Computed values

When P2BrCl7 [Cm] is calculated with r²SCAN+rVV10, the calculated electronic band gap is 2.57 eV. We ran HSE06 hybrid DFT on LaHfSbO6 [P6322] and found that its calculated electronic band gap is 5.39 eV. When Li$_3$Cr$_3$TiO$_8$ [R$\bar{3}$m] is calculated with r2SCAN meta-GGA, the total magnetic moment per atom is 0.00 μB per atom. When Rb$_2$PoBr$_6$ [Fm$\bar{3}$m] (compare: elements) is calculated with DFT (PBE), the volume per atom (PBE) is 39.16 Å³ per atom and the ΔE$_f$ (PBE) is -1.121 eV/atom. We ran r2SCAN meta-GGA on post-perovskite CaRhO$_3$ and found that its E$_{form}$ is -1.92 eV/atom. We ran r²SCAN+rVV10 on TiTeI [C2/m] and found that its average volume per atom is 30.2 Å³ per atom. When Hf2SnO6 [Pca21] is calculated with r2SCAN meta-GGA, the calculated electronic band gap is 3.68 eV. When RhBO3 [R-3c] is calculated with r2SCAN meta-GGA, the E$_{form}$ is -1.76 eV/atom. We ran r²SCAN+rVV10 on Ba$_2$SrI$_5$Br [Pm] and found that its total magnetic moment per atom is 0.00 μB per atom. We ran r2SCAN meta-GGA on TiV$_2$W [F$\bar{4}$3m] and found that its maximum local moment m$_{max}$ is 1.68 μB, its saturation magnetization is 0.00 T, its abs(P(E$_F$)) is 0.0 % and its E(lowest non-FM order) − E(FM) is -32 meV per magnetic atom. We ran r²SCAN+rVV10 on BaGa$_2$As$_2$O$_7$ [R32] and found that its E$_{form}$ is -2.05 eV/atom. When Os2CoGe [I4/mcm] is calculated with r2SCAN meta-GGA, the ρ is 15.58 g/cm³, the decomposition energy (negative if stable) is 393 meV/atom, the cohesion energy is 5.87 eV/atom and the Fermi-level density of states is 1.10 per eV per atom. We ran PBEsol+DMFT at 600 K with a fixed double counting on Ca2CoRuO5 [Cc] (double counting: fixed, kelvin: 600) and found that its magnetic-ion contribution to the states at the poorer edge of the DMFT gap (0 if there is no gap or a wide band sets it) is 0.0 %. We ran r2SCAN meta-GGA on LiV$_2$O$_4$ [Fd$\bar{3}$m] and found that its ρ is 4.15 g/cm³, its decomposition energy (negative if stable) is 7 meV/atom, its cohesion energy is 5.80 eV/atom and its Fermi-level density of states is 0.15 per eV per atom. When FeRuF$_6$ [P2$_1$/c] is calculated with r²SCAN+rVV10, the total magnetic moment per atom is 0.00 μB per atom. When GdPt$_2$Zn [Fm$\bar{3}$m] is calculated with DFT (PBE), the ρ is 13.66 g/cm³, the decomposition energy (negative if stable) is 129 meV/atom, the cohesion energy is 4.75 eV/atom and the Fermi-level density of states is 0.47 per eV per atom. When Cs2AgInI6 [Fm-3m] is calculated with r2SCAN meta-GGA, the average volume per atom is 42.2 Å³ per atom. When chalcopyrite AgFeSe$_2$ [I$\bar{4}$2d] is calculated with HSE06 hybrid DFT, the total magnetic moment per atom is 0.00 μB per atom. When Cr$_{11}$WO$_{18}$ [P3] is calculated with r²SCAN+U, the total magnetic moment per atom is 0.00 μB per atom. We ran r2SCAN meta-GGA on SrPdGe$_3$ [I4mm] and found that its total magnetic moment per atom is 0.00 μB per atom. We ran r²SCAN+rVV10 on SrSb$_2$O$_4$ [C2] and found that its average volume per atom is 18.0 Å³ per atom. We ran DFT (PBEsol) on SrLaRu$_4$As$_4$ [C2/m] and found that its average volume per atom is 18.6 Å³ per atom. We ran r2SCAN meta-GGA on KMnAlAs$_2$ [I$\bar{4}$m2] and found that its ρ is 3.77 g/cm³ and its cohesion energy is 3.36 eV/atom. When LaYS4 [Aea2] is calculated with r²SCAN+rVV10, the total magnetic moment per atom is 0.00 μB per atom.